[r2SCAN with spin-orbit coupling] Cs4Pb4Sn5 (I4mm): VBM spin splitting (r2SCAN) = 24 meV, r2SCAN-calculated Rashba SOC parameter α of the VB edge = 0.38 eV Å, fraction of the valence-band-edge spin texture along a single axis (r2SCAN) = 50 %, overall uniaxial spin fraction at the valence band maximum in r²SCAN = 50 %, r²SCAN spin-splitting energy ΔE at the CBM = 56 meV
[r2SCAN with spin-orbit coupling] LaAuO2 (R-3m, no. 166): VBM spin splitting (r2SCAN) = 0.000 meV, r2SCAN-calculated Rashba SOC parameter α of the VB edge = 0.00 eV Å, r²SCAN spin-splitting energy ΔE at the CBM = 0.000 meV, CBM Rashba splitting parameter calculated with r²SCAN = 0.00 eV Å, valley splitting Δv of the valence band edge at the r²SCAN level = 0.000 meV
[r2SCAN with spin-orbit coupling] RaCu2SnTe4 (I222, no. 23): VBM spin splitting (r2SCAN) = 40 meV, r2SCAN-calculated Rashba SOC parameter α of the VB edge = 0.64 eV Å, fraction of the valence-band-edge spin texture along a single axis (r2SCAN) = 73 %, overall uniaxial spin fraction at the valence band maximum in r²SCAN = 65 %, r²SCAN spin-splitting energy ΔE at the CBM = 23 meV
[r2SCAN with spin-orbit coupling] K2Na2TeO5 (C2, no. 5): VBM spin splitting (r2SCAN) = 1 meV, r2SCAN-calculated Rashba SOC parameter α of the VB edge = 0.00 eV Å, r²SCAN spin-splitting energy ΔE at the CBM = 0.000 meV, CBM Rashba splitting parameter calculated with r²SCAN = 0.03 eV Å, valley splitting Δv of the valence band edge at the r²SCAN level = 0.000 meV